When gaseous Ti(NMe2) is calculated with PBE0-D3(BJ), the Ti-N distance (centre to ligand) is 1.914 Å, the intrinsic atomic orbital charge on the central Ti is 0.41 e and the Bader charge on the central Ti is 0.62 e.
We ran r²SCAN+rVV10 on a short-circuited RhAl(110)/HfO2(001)/RhAl(110) capacitor with a ferroelectric Pca2_1 film (8 cation planes thick, CsCl-type RhAl strained to fit the film, abrupt single-domain model, polarization counted from cubic fluorite, at the interface that the polarization points toward) (remark: not checked against measurements) and found that its distance from the film's outermost cations to the electrode's first plane is 2.54 Å, its buckling of the electrode's first plane is 0.42 Å, its Bader charge of the nearer half of the electrode is -0.61 e/nm², its mean Bader charge of the film's outermost O is -1.34 e and its greatest height of the film's O beyond its outermost cations is 0.68 Å.